Simulation summary

AlGa3F12 [No. 229] | PBE+D3(BJ) (remark: doubtful: it includes the strain energy of another functional's geometry) | energy of mixing from AlF3 and GaF3 in the Pm-3m structure: 8.702 meV/atom